Calculated properties

DFT (r2SCAN) predicts that HgAgLa (space group P-6m2) has an imaginary part of the dielectric constant due to interband transitions at 3 eV of 8.4 and an imaginary part of the dielectric constant due to interband transitions at 5 eV of 5.9.